First-principles data

vdW-DF predicts that the ZrPdSn (11-20) surface [P63/mmc] (9.3 Å film) has an electronic DOS in a window of about ±0.2 eV centered on the Fermi energy of 0.770 states/eV per atom.